DFT results

With LAK on r²SCAN geometries, we obtain for a Zn atom (bonded to 4 O; 3.85 Å from the defect) at interstitial H (charge -1; as H on metal; nearest metals Zn at 1.6 Å, In at 2.0 Å, Zn at 3.2 Å, Zn at 3.3 Å and In at 3.7 Å) in InGaZnO4 in a low-density amorphous state at 5.53 g/cm³ (remark: such values missed their lab check; a learned potential made the glass; usually not the lowest form at this charge) a ⁶⁷Zn quadrupole coupling constant (C_Q) of -33.2 MHz.